Computed values

compound & symmetry & system & theory & workfunction [eV] \\
\hline
cubic TaW & Fd$\bar{3}$m, cubic & (311)-oriented surface, d$_{slab}$ = 7.7 Å & r2SCAN & 4.04 \\